DFT results

Compound & Space group & Functional & Result \\
\hline
Ti2RhAl3 & P3m1, no. 156 & rSCAN & E_f -0.34 eV/atom \\
Ba5SrZrO8 & Immm, no. 71 & r2SCAN & Γ-point frequency of the computational cell's topmost phonon branch 548.5 cm⁻¹; mixing enthalpy with respect to Fm-3m Sr6ZrO8 and Fm-3m Ba6ZrO8 12.29 meV per atom \\